Pd on the Al site in wurtzite aluminum nitride (charge +2, spin 1/2, about Cs symmetry, nucleus: N with 3 Al at 1.94 to 1.96 Å and 1 Pd at 1.96 Å, 1.96 Å from the atom with the most spin) was studied in r²SCAN on HSE06 geometries (remark: in a test radical the isotropic part was over 25% off the all-electron value), where its ¹⁴N Fermi contact hyperfine constant equals 3.12 MHz and its ¹⁴N anisotropic hyperfine constant b (A∥ = a + 2b) equals 3.54 MHz.
Within HSE, In on Ga's site next to a vacancy of N in wurtzite GaN (space group P63mc) (charge 0, spin 1/2, about Cs symmetry, nucleus: N with 4 Ga at 1.94 to 1.96 Å, 1.95 Å from the atom with the most spin, mean of 2 alike) is found to have a ¹⁴N Fermi contact hyperfine constant of 9.75 MHz, a ¹⁴N anisotropic hyperfine constant b (A∥ = a + 2b) of 1.10 MHz, a ¹⁴N NQCC of 0.35 MHz, a quadrupole asymmetry parameter of 0.73, a ∫(ρ↑ − ρ↓) dV over the atom's Voronoi cell of 0.023 electrons and a s-orbital spin population in the atom's PAW sphere of 0.003 electrons.
Within PBEsol on HSE06 geometries, Ni on the B site in boron nitride (space group F-43m) (charge 0, spin 3/2, about Td symmetry, nucleus: N with 3 B at 1.53 Å and 1 Ni at 1.79 Å, 1.79 Å from the atom with the most spin, mean of 4 alike) is found to have a ¹⁴N Fermi contact hyperfine constant of 3.57 MHz, a ¹⁴N anisotropic hyperfine constant b (A∥ = a + 2b) of 3.97 MHz, a ¹⁴N NQCC of -0.34 MHz and a ∫(ρ↑ − ρ↓) dV over the atom's Voronoi cell of 0.237 electrons.